Calculated properties

amorphous HfO2 with an initial OH coverage of 6.7 nm⁻², after substitution of 5.0 OH/nm² by F, 1.20 nm² surface cell by r2SCAN+rVV10 (remark: a rebuilt layer, which a real surface needn't reach; one patch of a glass that a learned potential made) -> Bader charge state (average net charge) of newly added F attached to 2 Hf -0.77 e, mean F-Hf bond length for added F bonded to 2 Hf 2.141 Å
Si(111), with one H on each top Si atom, after replacing 0.9 H per nm² by Br, 1.15 nm² cell by r2SCAN+rVV10 -> Bader charge state (average net charge) of newly added Br attached to 1 Si -0.69 e, mean Br-Si bond length for added Br bonded to 1 Si 2.257 Å